DFT results

crystal & symmetry & case & functional & remark & result \\
\hline
CHNH adsorbed on Al-terminated RuAl(100) & - & - & rev-vdW-DF2 & - & q$_{Bader}$(ads) -1.01 e; adsorption-induced work function shift Δφ for a surface area of 1.07 nm² per adsorbate -0.24 eV; highest adsorbate normal-mode frequency (harmonic approximation) 3318 cm-1 \\
SiH$_3$Cl on Si-terminated C54-TiSi$_2$(111) & - & - & r²SCAN+rVV10//rev-vdW-DF2 & the same calculation in rev-vdW-DF2 missed its lab check on binding energies; a pose with a barely broken bond is lower; some starts fell apart, so it may be short-lived & adsorption Gibbs free energy ΔG$_{ads}$(T, p) at T = 200 °C and p = 10 Pa, harmonic approximation 0.78 eV; adsorption Gibbs free energy ΔG$_{ads}$(T, p) at T = 300 °C and p = 10 Pa, harmonic approximation 0.99 eV; adsorption Gibbs free energy ΔG$_{ads}$(T, p) at T = 400 °C and p = 10 Pa, harmonic approximation 1.19 eV \\
the gas-phase ion-pair formation e⁻ + TiCpCl2 → TiCpCl⁺ + Cl⁻ + e⁻ & - & - & r²SCAN-D4//ωB97X-D3(BJ) & not checked against measurements & thermodynamic energy threshold E$_{thr}$ at 0 K 7.75 eV \\
cubic CaF$_2$ & Fm$\bar{3}$m & cleavage along the (211) plane, fluorite phase, cleavage across a 1.11 Å interlayer gap, exposing calcium and fluorine on each face & HSE06 on r²SCAN geometries & not checked against measurements; may depend on the slab's thickness & Griffith work of fracture after relaxation in a 1×1 in-plane cell (both fracture surfaces together) 1.175 J/m² \\
Rh_Ni in NiSi$_2$(111) (Si-terminated, site depth 3.8 Å) & - & - & rev-vdW-DF2 & this method missed its lab check on pure metals & substitution energy of Rh for Ni relative to solid Rh and ferromagnetic bulk Ni -0.57 eV \\
[Ni(C$_2$H$_3$O$_3$)(H$_2$O)$_4$]⁺ in aqueous solution & - & octahedral, triplet, ligand bound by 1 alcohol OH and 1 carboxyl O, protonated at coordinated alcohol O; ligand, in any protonation state: glycolate & ωB97M-V/SMD//B3LYP-D4 with no outer waters & - & IAO net charge q(Ni) 1.40 e; intrinsic atomic orbital charge on the glycolate ligand -0.77 e; mean IAO partial charge on the H₂O ligands 0.09 e; most positive H atomic charge (IAO) 0.435 e; unpaired spin population on the Ni atom 1.78 \\
adsorbed MoOCl$_2$ on the Mo–Si-terminated t-MoSi$_2$(110) surface (t = tetragonal) & - & - & r²SCAN+rVV10//rev-vdW-DF2 & the same calculation in rev-vdW-DF2 missed its lab check & adsorption energy (negative values indicate binding) -4.58 eV; energy of formation from Mo(s), HCl(g), H$_2$O(g) and H$_2$(g) -3.61 eV \\
amorphous HfO$_2$ film surface carrying 6.7 fluorine atoms per nm² & - & reaction Hf* + F* + CH4(g) → Hf(CH3)* + HF(g) at a top Hf atom (originally bonded to 5 F and 1 O), 1.19 nm² supercell & rev-vdW-DF2//r²SCAN+rVV10 & not checked against measurements; one patch of a glass that a learned potential made; the surface is metastable, as it has a lower form & reaction energy of the ligand's uptake 2.27 eV \\
amorphous SiO$_2$ surface with an OH density of 4.1 nm⁻² & - & reaction O-H* + Ru(dmbd)(CO)3 → O-Ru(CO)3(dmbd·H)* (Ru(dmbd)(CO)3 = tricarbonyl(2,3-dimethylbutadiene)ruthenium) at a full inhibitor layer of acetic acid (bound by AcOH + OH* → C2H3O2* + H2O; 3.4 per nm²), less one molecule per cell,, surface cell area 1.45 nm² & r²SCAN+rVV10 & one patch of a glass that a learned potential made; the slab has a lower form & Bader charge of the reacting O atom at the transition state -1.53 e; Bader charge of the reacting H atom at the transition state 0.28 e; Bader charge of the reacting Ru atom at the transition state 0.96 e; Bader charge of the reacting C atom at the transition state -0.23 e \\
cubic InAs & F$\bar{4}$3m & substitutional Sn on the As site at the (111) intrinsic stacking fault, charge state -1, relative to its bulk site on the lower-energy side of the polar fault & PBEsol on rescaled r²SCAN geometries (VASP) & not checked against measurements; uncertain by about 0.005 eV from the potential step across the fault & E$_{site}$ (hexagonal stacking, 0.4 Å from the fault midplane toward the anion face) 0.019 eV; segregation energy in a hexagonally stacked layer 3.1 Å from the fault centre towards the cation face 0.028 eV; site energy at 4.0 Å from the fault center toward the anion face (cubic stacking) 0.008 eV \\
Si(111), with one H on each top Si atom & - & etch step (*Si)3SiH + HBr(g) → (*Si)3SiBr + H2(g) (HBr replacing H), 1.15 nm² cell & ωB97M-V//r²SCAN+rVV10 & r2SCAN+rVV10 missed its lab check on barriers & activation barrier relative to the adsorbed state 1.40 eV; energy of the TS referenced to the separated reactants 1.28 eV; backward barrier from the adsorbed product state 2.25 eV; effective barrier including desorption, defined as the largest rise from any state to a later state 1.40 eV \\
CHC adlayer/HfSi(210) (Si-terminated, b < c < a) & - & supercell area of 1.07 nm² & rev-vdW-DF2 & not checked against measurements; at best metastable in rev-vdW-DF2; a forced packing, past saturation & mean reaction energy per adsorbate for forming the adlayer from CH$_4$(g) and H$_2$(g), at 9.4 nm⁻² 3.73 eV \\
surface reaction Ti(CH$_3$)$_2$(ads) + H(ads) → Ti(CH$_3$)(ads) + CH$_4$(ads) on Si-terminated TiSi(210) (lattice parameters b < c < a) & - & - & r²SCAN+rVV10//rev-vdW-DF2 & the same calculation in rev-vdW-DF2 missed its lab check; the saddle is only one stage's, and another may be higher; a lower minimum lies just before the saddle; DFT didn't follow the whole path & E$_{TS}$ − E$_{IS}$, with the reactants adsorbed separately as the initial state 0.75 eV \\
InGaZnO$_4$ (amorphous) & - & O atom (bonded to 2 In and 2 Ga; to 3 In and 2 Ga without the defect; 3.89 Å from the defect) at an O vacancy (charge +2; the missing O was bonded to 2 In, 1 Ga and 1 Zn; nearest metals In at 2.3 Å, Zn at 2.4 Å, In at 2.5 Å, Ga at 2.8 Å and Zn at 3.3 Å) & r2SCAN & such values missed their lab check; a learned potential made the glass & oxygen-17 quadrupolar coupling C_Q -2.70 MHz; asymmetry parameter η of the electric field gradient tensor 0.43 \\
amorphous WO3 with 4.1 OH per nm² (a model of tungsten's native oxide) & - & reaction O-H* + Ru(tmm)(CO)3 → O-Ru(CO)3(tmm·H)* (Ru(tmm)(CO)3 = tricarbonyl(trimethylenemethane)ruthenium) at a full inhibitor layer of butylphosphonic acid (bound by BuPO3H2 + OH* → PC4H10O3* + H2O; 1.4 per nm²), less one molecule per cell,, 1.46 nm² cell, gas at 10 Pa & transition-state theory on HSE06-D3(BJ)//r²SCAN+rVV10 & not checked against measurements; from a constrained structure, not a true saddle; one patch of a glass that a learned potential made; the product can fall back, so it assumes a further step that takes 1 s; with estimated vibrations & log10(net TOF / s⁻¹) at 150 °C, without competing reactions 0.3; log10(net TOF / s⁻¹) at 250 °C, without competing reactions -1.6; log10(net TOF / s⁻¹) at 350 °C, without competing reactions -3.5 \\
hydrogenated amorphous silicon nitride (SiN:H) with 20% H (modelled as Si44N62H26) & - & reaction Si-H + H2S → Si-SH + H2 of one molecule with one Si-H bond, at one 1.48 Å bond picked as typical, with the attacked Si bonded to 1 H and 3 N, and the leaving H to 1 Si & r²SCAN+rVV10 & this method missed its lab check on reaction energies; the glass is a bond-switching model & ΔE$_r$ (free gas + empty glass → reacted glass + free gaseous byproduct, < 0 if favorable) -0.18 eV \\
breakup of the free negative ion ReOF⁻ into ReF⁻ and O fragments & - & - & ωB97M-V//ωB97X-D3(BJ) & not checked against measurements & dissociation energy D_0 7.52 eV \\
e + HfCl$_3$(OH) → OH + HfCl$_3$+ + 2e (dissociative ionization, gas phase) & - & - & r²SCAN-D4//ωB97X-D3(BJ) & not checked against measurements & thermodynamic energy threshold E$_{thr}$ at 0 K 13.45 eV \\
gas-phase dissociation BMe(AsH3) → B(AsH3) + CH3 & - & - & CCSD(T)//ωB97X-D3(BJ) & not checked against measurements; a ground state's spin is unsure & bond dissociation energy at 0 K 3.71 eV \\
Si(001) with an overlayer of Si$_3$N$_4$ & - & Si atom (bonded to 1 O at 1.64 Å, 2 N at 1.71 to 1.76 Å and 1 Si at 2.40 Å; bonded to the added O; 0.5 Å into the amorphous Si3N4 from the interface) at an N dangling bond (backed by two Si) with O in place of the N (charge 0; 0.6 Å into the amorphous Si3N4 from the interface) in a stack & HSE06 ΔSCF & atoms' shifts narrowly missed their lab check; one small model of the interface; the frozen core made Si's shifts 12% too large in test molecules & Si 2p core-level shift (CLS) referenced to the same atom in the defect-free cell 0.51 eV \\
*BH$_2$F → *BH$_2$ + *F over Ru(0001) & - & - & optB88-vdW//rev-vdW-DF2 & not checked against measurements; a bond is so stretched that an adsorbate may be little more than its pieces & energy change of the surface reaction, each species adsorbed on its own 0.90 eV \\
D019 MoRh$_3$ & P6$_3$/mmc & (0001) surface orientation, in-plane transport direction orthogonal to [11$\bar{2}$0], no grain boundaries, purely diffuse surface scattering & r²SCAN + a Boltzmann size-effect model & not checked against measurements; its bulk resistivity comes from a calculation that missed its lab check & ρ(295 K) of a square wire, w = h = 5 nm 38.1 uOhm cm; ρ(295 K) of a square wire, w = h = 10 nm 29.3 uOhm cm; ρ(295 K) of a square wire, w = h = 20 nm 24.5 uOhm cm \\
formation of surface-bound AlCl₂ and acac fragments from Al(acac)Cl₂ adsorbed on the Al/Ni-terminated (110) facet of NiAl & - & acac: acetylacetonate & harmonic transition-state theory on optB88-vdW//rev-vdW-DF2 & the same calculation in rev-vdW-DF2 missed its lab check on barriers & log10(k$_1$/s⁻¹), forward step, T = 200 °C 5.9; log10(k$_1$/s⁻¹), forward step, T = 300 °C 7.3; log10(k$_1$/s⁻¹), forward step, T = 400 °C 8.2; log10 of the reverse rate coefficient in s⁻¹ per surface site at 300 °C, for unit coverages of the reacting species 10.7; log10 of the fraction of gas-phase collisions with the surface that lead to reaction at 300 °C -1.1 \\
the transition state of the gas-phase silylation CuCl + Si2H6 → Cu(SiH3) + SiH3Cl & - & singlet path & ωB97X-D3(BJ) & - & length of the forming Si–Cl bond 2.51 Å; BO_Mayer(Si–Cl) of the forming bond 0.46 \\
bare Cu(111) & - & S atom (in O2S; bonded to 2 O) of reacted SO2Cl2 (split into O2S (on Cu) and 2 × Cl (on Cu)), coverage 1.14 per nm² & PBEsol ΔSCF on r²SCAN+rVV10 geometries & its lab check passed, but had no case like this; other products may be lower & sulfur 2p3/2 electron binding energy below the Fermi level after calibration against a single experimental peak 163.83 eV \\
gaseous RhCl4 & - & name: rhodium tetrachloride & r²SCAN-D4//ωB97X-D3(BJ) & not checked against measurements & vertical IP 9.76 eV; adiabatic ionization energy 9.48 eV; vertical electron affinity EA_v 3.63 eV; adiabatic electron affinity (AEA) 4.47 eV; anion vertical electron detachment energy (VEDE) 4.53 eV \\
one Ni atom on free-standing monolayer 1T-SnS2 with two S vacancies, one in each face and as close as they can be & - & - & HSE06+rVV10 on r²SCAN+rVV10 geometries & not checked against measurements & activation energy for penetration of the sheet from the site where it lands 1.63 eV \\
elementary step SiH$_2$I$_2$* → SiHI$_2$* + H* on the Si-terminated (111) surface of CoSi$_2$ at a preadsorbed Si coverage of 16.1 nm⁻² & - & supercell area of 1.12 nm² & harmonic transition-state theory on rev-vdW-DF2 & this method missed its lab check on clean surfaces' barriers & log10(k$_1$/s⁻¹), forward step, T = 200 °C 8.3; log10(k$_1$/s⁻¹), forward step, T = 300 °C 9.1; log10(k$_1$/s⁻¹), forward step, T = 400 °C 9.6; log10 of the reverse rate coefficient in s⁻¹ per surface site at 300 °C, for unit coverages of the reacting species 1.9; log10 of the fraction of gas-phase collisions with the surface that lead to reaction at 300 °C -3.5 \\
wurtzite polymorph of ZnO & - & (0001)-oriented film at +2% epitaxial strain, biaxial, uniform switching through the hexagonal layered (h-BN-type) phase & r2SCAN & - & P$_s$ = ΔP/2 along the c axis 76.2 μC cm⁻² \\
freestanding Hf$_{0.5}$Zr$_{0.5}$O$_2$ membrane with (010) faces and 6 cation layers, derived from the polar oIII polymorph (Pca2_1) & - & polar axis along c, alternating Hf and Zr planes, 4 H$_2$O adsorbed per 27 Å² surface cell on each side & r²SCAN on r²SCAN+rVV10 geometries & not checked against measurements & relative energy ΔE taking the bulk m-phase (P21/c) and isolated H$_2$O at 0 K as zero -188.4 meV per cation; ΔE$_{bulk}$ of the parent phase relative to the m-phase (P21/c) 54.6 meV per cation \\
CHNH$_2$* → CNH$_2$* + H* step on ruthenium/silicon-terminated CsCl-type RuSi(110) & - & - & r²SCAN+rVV10//rev-vdW-DF2 & not checked against measurements & energy change of the surface reaction, each species adsorbed on its own -0.01 eV \\
Mn substituting for Al at the Σ5 (310)[001] symmetric tilt grain boundary in CsCl-type IrAl & - & one solute atom per 0.85 nm² & RPBE & not checked against measurements & energy of the solute at its most stable segregation site minus that on a substitutional site in bulk IrAl -0.01 eV \\